When Au(111) on monoclinic tungsten trioxide-type WO$_{3}$($\bar{1}$01) is calculated with r2SCAN+rVV10, the interfacial separation is 2.28 Å. We ran r2SCAN+rVV10 on TiN(001) on Si-ended La2SiO5(010) (X1 oxyorthosilicate structure) and found that its interfacial separation is 1.95 Å. When Fe(110) on orthorhombic perovskite-type LaGaO$_{3}$(100) is calculated with r2SCAN+rVV10, the interfacial separation is 1.33 Å. We ran r2SCAN+rVV10 on Ir(001) on Al$_{2}$O$_{3}$(100) (β-gallia type) and found that its interfacial separation is 2.37 Å. When Au(111) on Al$_{2}$O$_{3}$(01$\bar{1}$2) (corundum type) is calculated with r2SCAN+rVV10, the interfacial separation is 2.36 Å. We ran r2SCAN+rVV10 on Mo(110) on La2SiO5(−101) (X1 oxyorthosilicate structure) and found that its interfacial separation is 1.71 Å. When Ru(0001) on HfO$_{2}$(101) (tetragonal zirconia type) is calculated with r2SCAN+rVV10, the interfacial separation is 1.59 Å. We ran r2SCAN+rVV10 on Ag(111) on LaOBr(001) (matlockite structure) and found that its interfacial separation is 3.06 Å. We ran r2SCAN+rVV10 on Ir(111) on Bi2O3(010) (bismite structure) and found that its interfacial separation is 2.10 Å. We ran r2SCAN+rVV10 on Rh(001) on CeO2(110) (fluorite structure) and found that its interfacial separation is 2.11 Å. We ran r2SCAN+rVV10 on TiAl(101) on ThO2(110) (fluorite structure) and found that its interfacial separation is 2.13 Å. We ran r2SCAN+rVV10 on Sr(111) on fluorite-type CaF$_{2}$(110) and found that its interfacial separation is 2.40 Å.